Simulation summary

formula & symmetry & case & functional & substitution energy [eV] \\
\hline
Sc2In2AlN5 & R3m & Cd substituting for Al, 1 in 4 & MACE-MPA-0 (machine-learned potential) & 3.6 \\